| formula | space group | functional | net spin moment [μB per atom] |
|---|---|---|---|
| NaBaCuF$_{6}$ | P312 | r²SCAN | 0.00 |
| Ce$_{3}$NiGe$_{2}$ | Pnma | r²SCAN | 0.66 |
| FrMoCl$_{6}$ | C2/c | r²SCAN+U+rVV10 | 0.12 |
| CoNi14Cu | Amm2 | r²SCAN | 0.73 |
| Cs3Ag2O4 | Cmcm | r²SCAN | 0.00 |
| VCrGaC | P$\bar{3}$m1 | r²SCAN | 0.00 |
| ZrTiIn2 | P4/mmm | r²SCAN | 0.00 |
| Pb$_{2}$Np$_{3}$S$_{8}$ | C2/m | r²SCAN+rVV10 | 0.00 |
| NaCe$_{5}$Te$_{8}$ | I$\bar{4}$ | r²SCAN+rVV10 | 0.07 |
| Fe$_{6}$Co | R$\bar{3}$m | r²SCAN | 2.50 |
| V$_{6}$FeIr | Amm2 | r²SCAN | 0.09 |
| Y10In3As3 | P-62m | r²SCAN | 0.10 |
| Sc4GeP2 | Cmcm | r²SCAN | 0.00 |
| LaScTcO6 | C2 | r²SCAN | 0.11 |
| CsAg$_{2}$HfF$_{8}$ | C2/m | r²SCAN | 0.08 |
| Li3Y2PuS6 | C2/m | r²SCAN | 0.42 |
| Ti6V7 | R-3m | r²SCAN | 0.00 |
| K$_{2}$NpPuBr$_{8}$ | P$\bar{1}$ | r²SCAN+U | 0.75 |
| Na$_{2}$OsCl$_{6}$ | R$\bar{3}$ | r²SCAN+rVV10 | 0.00 |
| Ta6W5Mn | Immm | r²SCAN | 0.00 |
| Yb$_{2}$(SeO$_{4}$)$_{3}$ | P2$_{1}$/c | r²SCAN | 0.12 |
| Zr4CoC2 | Cmcm | r²SCAN | 0.00 |
| KMoP$_{2}$O$_{7}$ | P2$_{1}$/c | r²SCAN+U | 0.00 |
| TiV$_{2}$W | Fm$\bar{3}$m | r²SCAN | 0.69 |
| Sc7Al3 | Immm | r²SCAN | 0.30 |
| Rb2Am3O6 | C2/m | r²SCAN | 1.55 |
| Zr$_{2}$FeIr$_{3}$ | R$\bar{3}$m | r²SCAN | 0.00 |
| CoRhPd | Cmcm | r²SCAN | 1.16 |
| LiMn$_{2}$I$_{6}$ | P$\bar{3}$1m | r²SCAN+U+rVV10 | 1.00 |
| AgPdTeO$_{6}$ | P$\bar{3}$1c | r²SCAN | 0.11 |
| Sr$_{11}$Ga$_{4}$Sn$_{3}$ | Fm$\bar{3}$m | r²SCAN | 0.00 |
| Ti$_{2}$TaNb | F$\bar{4}$3m | r²SCAN | 0.46 |